Simulation summary

r2SCAN+rVV10 predicts that Cu$_3$Mg$_2$SbO$_6$ (C2/m, No. 12) has a total magnetic moment per atom of 0.00 μB/atom.
DFT-r2SCAN gives Cr$_2$GeO$_6$ (210) (P4$_2$/mnm, No. 136) an E$_{surf}$ of 1.23 J/m2.
DFT-HSE06 predicts that CaZrN2 (R-3m) has a calculated bandgap energy of 1.40 eV.
DFT-r2SCAN gives Cu$_3$W$_2$O$_8$ (P$\bar{1}$, No. 2) a V/N of 11.8 Å^3/atom.
DD-RSH-CAM with spin-orbit coupling predicts that Rb$_2$MgZn$_2$Si$_2$H$_{10}$ (P$\bar{1}$, No. 2) has a calculated bandgap energy of 5.58 eV.
DFT-HSE06 gives K$_2$CuPO$_4$ (C2/m, No. 12) a calculated bandgap energy of 4.16 eV.
DFT-r2SCAN gives Fe$_3$Al$_3$Si$_2$ (10$\bar{1}$) (P$\bar{1}$, No. 2) an adsorption energy of intact NH$_3$ (r²SCAN) of -1.32 eV.
DFT-r2SCAN predicts that NbCuAu7In(001) surface (Cm, monoclinic) (another termination) has an E$_{surf}$ of 1.01 J/m2.